HSE06+BSE run on F4MgRbTl (space group I4mm), -2.4% isotropic strain within the (001) plane finished: exciton binding energy (lowest direct state) = 0.906 eV, first bright exciton energy E_X = 4.257 eV, n(589 nm) with excitonic effects = 1.829
HSE06+BSE run on CsNO3 (space group R3m) finished: exciton binding energy (lowest direct state) = 4.496 eV
HSE06+BSE run on SnO2 (space group I-4) finished: exciton binding energy (lowest direct state) = 1.201 eV, first bright exciton energy E_X = 2.954 eV, n(589 nm) with excitonic effects = 1.808; vs measured: SnO2 (P42/mnm): refractive index 2 (at 589 nm); SnO2 (rutile, P42/mnm): exciton binding energy 0.033 eV (single crystal, 1.3 K, Rydberg of series n = 2 to 5, exciton absorption series)
HSE06+BSE run on CCaN2 (space group R-3m) finished: exciton binding energy (lowest direct state) = 1.335 eV, n(589 nm) with excitonic effects = 1.901
HSE06+BSE run on CsHS (space group R3m) finished: exciton binding energy (lowest direct state) = 0.887 eV, first bright exciton energy E_X = 3.347 eV, n(589 nm) with excitonic effects = 1.896
HSE06+BSE run on BrCl2In (space group C2/m), shear strain of +3% between the [010] and [001] directions finished: exciton binding energy (lowest direct state) = 1.290 eV, first bright exciton energy E_X = 3.455 eV, n(589 nm) with excitonic effects = 2.013
HSE06+BSE run on ClFeNaO6 (space group P312) finished: exciton binding energy (lowest direct state) = 1.635 eV, first bright exciton energy E_X = 2.420 eV
G0W0+BSE run on ClCsHORb (space group P1), +0.75% isotropic strain within the (001) plane finished: exciton binding energy (lowest direct state) = 1.109 eV, first bright exciton energy E_X = 4.970 eV, n(589 nm) with excitonic effects = 1.618
G0W0+BSE run on Rb2Li2HfSe4 (space group C222) finished: exciton binding energy (lowest direct state) = 0.870 eV, n(589 nm) with excitonic effects = 2.150
HSE06+BSE run on Br3CaK (space group Cmcm), -0.75% isotropic strain within the (001) plane finished: exciton binding energy (lowest direct state) = 0.772 eV, first bright exciton energy E_X = 4.897 eV, n(589 nm) with excitonic effects = 1.911
HSE06+BSE run on 3R-AlCuO2, uniaxial strain ∥ [0001]: -2% finished: exciton binding energy (lowest direct state) = 0.547 eV, first bright exciton energy E_X = 3.616 eV, n(589 nm) with excitonic effects = 2.459
HSE06+BSE run on CdI6Sr2 (space group P-31m) finished: exciton binding energy (lowest direct state) = 0.626 eV, first bright exciton energy E_X = 2.897 eV, n(589 nm) with excitonic effects = 2.172
HSE06+BSE run on BaO8SSeSr (space group P3m1), +1% isotropic strain within the (10-10) plane finished: exciton binding energy (lowest direct state) = 2.281 eV, n(589 nm) with excitonic effects = 1.660
HSE06+BSE run on Al2F7K (space group Cmmm) finished: exciton binding energy (lowest direct state) = 1.609 eV, first bright exciton energy E_X = 7.234 eV, n(589 nm) with excitonic effects = 1.487
HSE06+BSE run on orthorhombic SiS2 (space group Ibam), -1.5% uniaxial strain along [010] finished: exciton binding energy (lowest direct state) = 0.951 eV, n(589 nm) with excitonic effects = 2.233
HSE06+BSE run on F6HgLi2Mg (space group R3), uniaxial strain ∥ [0001]: +3% finished: exciton binding energy (lowest direct state) = 1.464 eV, first bright exciton energy E_X = 3.635 eV, n(589 nm) with excitonic effects = 1.633
HSE06+BSE run on BeO (space group P42/mnm), +1% uniaxial strain along [001], other dimensions held finished: exciton binding energy (lowest direct state) = 0.733 eV, n(589 nm) with excitonic effects = 1.756; vs measured: unstrained BeO (phase not stated): refractive index 1.73 (at 589 nm, single value); unstrained BeO (wurtzite, P63mc): exciton binding energy 175 meV
G0W0+BSE run on BrCsHI (space group Pm) finished: exciton binding energy (lowest direct state) = 1.072 eV, first bright exciton energy E_X = 5.416 eV, n(589 nm) with excitonic effects = 1.746
HSE06+BSE run on α-V2O5 (space group Pmmn), +0.5% biaxial strain in the (001) plane finished: exciton binding energy (lowest direct state) = 1.198 eV, first bright exciton energy E_X = 2.947 eV
HSE06+BSE run on RbBrF2 (space group P63/mmc) finished: exciton binding energy (lowest direct state) = 3.674 eV, first bright exciton energy E_X = 3.269 eV
HSE06+BSE run on AgCl6MnSc (space group P312) finished: exciton binding energy (lowest direct state) = 0.971 eV, first bright exciton energy E_X = 3.247 eV, n(589 nm) with excitonic effects = 1.961
HSE06+BSE run on CsF5Sr2 (space group I4/mmm) finished: exciton binding energy (lowest direct state) = 1.338 eV, first bright exciton energy E_X = 6.585 eV, n(589 nm) with excitonic effects = 1.541
HSE06+BSE run on dolomite-type C2MgO6Sr, +1% isotropic strain within the (0001) plane finished: exciton binding energy (lowest direct state) = 3.096 eV, first bright exciton energy E_X = 6.404 eV, n(589 nm) with excitonic effects = 1.704
HSE06+BSE run on GaAsO4 (space group C2221) finished: exciton binding energy (lowest direct state) = 1.157 eV, n(589 nm) with excitonic effects = 1.738
HSE06+BSE run on GeO4Ti (space group I-4m2) finished: exciton binding energy (lowest direct state) = 0.446 eV, first bright exciton energy E_X = 3.846 eV, n(589 nm) with excitonic effects = 2.333
G0W0+BSE run on BaNb2O6 (space group C2/m), -2.4% uniaxial strain along [001] finished: exciton binding energy (lowest direct state) = 0.976 eV, n(589 nm) with excitonic effects = 2.059
HSE06+BSE run on Cl3F (space group Cmc21), at 6 GPa finished: exciton binding energy (lowest direct state) = 1.865 eV, first bright exciton energy E_X = 2.815 eV
HSE06+BSE run on AgC4InN4 (space group P-43m) finished: exciton binding energy (lowest direct state) = 2.017 eV, first bright exciton energy E_X = 3.952 eV, n(589 nm) with excitonic effects = 1.641
G0W0+BSE run on CaTi2O5 (space group Pmmn) finished: exciton binding energy (lowest direct state) = 1.253 eV, first bright exciton energy E_X = 4.640 eV, n(589 nm) with excitonic effects = 1.945
HSE06+BSE run on CMgN2 (space group R-3m) finished: exciton binding energy (lowest direct state) = 1.543 eV, n(589 nm) with excitonic effects = 1.946
HSE06+BSE run on ClCsLi2Se (space group I4mm) finished: exciton binding energy (lowest direct state) = 0.715 eV, n(589 nm) with excitonic effects = 2.052
HSE06+BSE run on LiSiNO (space group R3m) finished: exciton binding energy (lowest direct state) = 0.790 eV, first bright exciton energy E_X = 5.521 eV, n(589 nm) with excitonic effects = 1.926